First-principles data

2H delafossite CrCuO2 by r2SCAN+U => crystal density 5.60 g/cm³, E_compound − E_competing phases -59 meV atom⁻¹
VLi4O4F [P21] by DFT-r2SCAN => crystal density 2.58 g/cm³, E_compound − E_competing phases 7 meV atom⁻¹, energy of cohesion 4.98 eV per atom